Computed values

Compound  Symmetry  Case  Theory  Remark  Result
baddeleyite (zirconia)  -  scandium–hydrogen complex (Sc_{Zr}–H_{i}), charge -1, spin 1/2, about C1 symmetry, nucleus: O with 4 Zr at 2.14 to 2.29 Å, 2.21 Å from the atom with the most spin  DD-PBE0 on HSE06 geometries  this charge is never the stable one  Fermi contact hyperfine coupling a_iso of ¹⁷O 0.91 MHz; A_dip(¹⁷O) (A∥ = A_iso + 2A_dip) -6.16 MHz; oxygen-17 quadrupole coupling constant (QCC) -0.44 MHz; net spin within the atom's Voronoi cell 0.066 electrons
θ-alumina  -  fluorine–hydrogen complex (F_{O}–H_{i}), charge +1, spin 1/2, on the O site with 3 Al at a mean 1.83 Å, about C1 symmetry, nucleus: O with 4 Al at 1.82 to 2.02 Å, 2.3 Å from the atom with the most spin  PBEsol on HSE06 geometries  this charge is never the stable one  Fermi contact hyperfine coupling a_iso of ¹⁷O -16.5 MHz; A_dip(¹⁷O) (A∥ = A_iso + 2A_dip) -3.97 MHz; oxygen-17 quadrupole coupling constant (QCC) -0.99 MHz; net spin within the atom's Voronoi cell 0.024 electrons
o-hafnium oxide  #29  yttrium–vacancy complex (Y_{Hf}–V_{O}), charge +2, spin 1/2, on the O site with 3 Hf at a mean 2.10 Å, about C1 symmetry, nucleus: O with 3 Hf at 2.11 to 2.17 Å and 1 Y at 2.82 Å, 2.63 Å from the atom with the most spin  PBEsol on HSE06 geometries  the electron may be partly the host's own  Fermi contact hyperfine coupling a_iso of ¹⁷O -6.19 MHz; A_dip(¹⁷O) (A∥ = A_iso + 2A_dip) -7.43 MHz; oxygen-17 quadrupole coupling constant (QCC) -1.58 MHz; net spin within the atom's Voronoi cell 0.046 electrons
beta-gallium oxide  -  silver incorporated on the gallium sublattice, charge 0, spin 1, on the Ga site with 6 O at a mean 2.00 Å, about Cs symmetry, nucleus: O with 3 Ga at 1.86 to 2.05 Å and 1 Ag at 2.18 Å, 2.18 Å from the atom with the most spin, mean of 2 alike  r²SCAN on HSE06 geometries  in a test radical the isotropic part was over 25% off the all-electron value  Fermi contact hyperfine coupling a_iso of ¹⁷O -30.8 MHz; A_dip(¹⁷O) (A∥ = A_iso + 2A_dip) -13.4 MHz
zinc oxide  -  vanadium incorporated on the zinc sublattice, charge +1, spin 1, about C3v symmetry, nucleus: O with 4 Zn at 1.97 to 2.01 Å, 3.15 Å from the atom with the most spin  DD-PBE0 on HSE06 geometries  -  Fermi contact hyperfine coupling a_iso of ¹⁷O 0.01 MHz; A_dip(¹⁷O) (A∥ = A_iso + 2A_dip) -0.31 MHz; oxygen-17 quadrupole coupling constant (QCC) 0.14 MHz; net spin within the atom's Voronoi cell 0.000 electrons
magnesium oxide  -  sodium–vacancy complex (Na_{Mg}–V_{Mg}), charge -1, spin 1, about C2v symmetry, nucleus: O with 4 Mg at 2.02 to 2.17 Å and 1 Na at 2.25 Å, with the most spin, mean of 2 alike  r²SCAN on HSE06 geometries  in a test radical the isotropic part was over 25% off the all-electron value  Fermi contact hyperfine coupling a_iso of ¹⁷O -39.2 MHz; A_dip(¹⁷O) (A∥ = A_iso + 2A_dip) -49.9 MHz